Computed values

r2SCAN+rVV10 run on SnHgAg₂TeSe₃ in No. 8, (111̄) surface plane (remark: perhaps lowered by a distortion) finished: surface energy per unit area = 0.4 J/m^2
r2SCAN+U+rVV10 run on Ni₂LaAsO₆ in No. 1, (111) surface plane finished: surface energy per unit area = 1.2 J/m^2
r2SCAN run on Ca7PbTi8O24 in I-4m2, (001) surface finished: surface energy per unit area = 1.1 J/m^2
r2SCAN run on Li5Nb6O18 in P1, (2-10) surface finished: surface energy per unit area = 0.8 J/m^2
r2SCAN run on Rh₃Ni₃Hf₂ in No. 47, (112) surface plane finished: surface energy per unit area = 2.3 J/m^2
r2SCAN+rVV10 run on ordered Mg₀.₂Hg₀.₈Te in No. 36, (510) surface plane finished: surface energy per unit area = 0.2 J/m^2
r2SCAN+rVV10 run on BiGa₃N₂₀O₅₆ in No. 82, (110) surface plane finished: surface energy per unit area = 0.2 J/m^2
r2SCAN run on Nb₃Ta₄ in No. 166, (112̄0) surface plane finished: surface energy per unit area = 2.4 J/m^2
r2SCAN run on Sn₆Bi₇PrO₂₄ in No. 1, (11̄4) surface plane (remark: may be polar) finished: surface energy per unit area = 1.0 J/m^2
r2SCAN run on TiHf₂N₂ in No. 166, (011̄8) surface plane finished: surface energy per unit area = 2.0 J/m^2
r2SCAN run on Hf5C4O in I4/m, (310) surface finished: surface energy per unit area = 1.8 J/m^2
r2SCAN run on Lu2ZrO5 in P1, (001) surface finished: surface energy per unit area = 1.0 J/m^2